compound & symmetry & system & theory & remark & result \\
\hline
Ti2Pt2NiCuAl2 & P-4m2 & -3% uniaxial strain along [001], other dimensions held & DFT-r2SCAN & - & density of states within about 0.2 eV of the Fermi energy 0.576 states/eV per atom; energy difference ΔE with respect to the unstrained lattice 8.482 meV per atom; applied uniaxial stress (σ > 0 for tension) -6.643 GPa \\
ZrSnSe3Te & #156 & - & r2SCAN+rVV10 & - & density of states within about 0.2 eV of the Fermi energy 0.107 states/eV per atom \\
ordered Sn0.5Ge0.5Se2 & #65 & - & HSEsol & - & density of states within about 0.2 eV of the Fermi energy 0.128 states/eV per atom \\
MoTaZrSi6 & #3 & - & DFT-r2SCAN & - & density of states within about 0.2 eV of the Fermi energy 0.273 states/eV per atom \\
Cu5AgPt2 & #139 & - & DFT (LDA) & - & density of states within about 0.2 eV of the Fermi energy 0.375 states/eV per atom \\
delafossite CoPdO2 & #166 & +3.6% shear deformation between [11-20] and [1-100] & DFT (LDA) & - & density of states within about 0.2 eV of the Fermi energy 0.258 states/eV per atom; average Fermi velocity 3.443 10⁵ m/s \\
CaPtSiN & P4/nmm & - & DFT-PBEsol & - & density of states within about 0.2 eV of the Fermi energy 0.197 states/eV per atom; Hill-averaged shear modulus GH 61.96 GPa; Young's modulus E in the Hill approximation 161.1 GPa; elastic modulus C11 188.9 GPa; elastic modulus C12 117.8 GPa; elastic modulus C13 84.24 GPa \\
Ag5Cu3 & P4/mmm & - & DFT-PBEsol & - & density of states within about 0.2 eV of the Fermi energy 0.274 states/eV per atom \\
ordered Mg0.25Cd0.25Zn0.5 & #65 & - & DFT-HSE06 & - & density of states within about 0.2 eV of the Fermi energy 0.356 states/eV per atom \\
V2Mo & I4/mmm & - & vdW-DF-cx & - & density of states within about 0.2 eV of the Fermi energy 1.187 states/eV per atom; average Fermi velocity 3.992 10⁵ m/s \\
MoGeO2 & #166 & -2% uniaxial deformation along [11-20] & WC & doubtful & density of states within about 0.2 eV of the Fermi energy 0.338 states/eV per atom \\
ruthenium (Ru) & - & ε = +2% along [1-100], all other strain components zero & MS2 & - & density of states within about 0.2 eV of the Fermi energy 0.809 states/eV per atom; average Fermi velocity 6.395 10⁵ m/s \\